DFT results

When the manganese titanium sulfide MnTi₄S₈ (C2/m) is calculated with r²SCAN, the log moment slope with log volume is 0.90 and the hydrostatic bulk modulus is 52.2 GPa.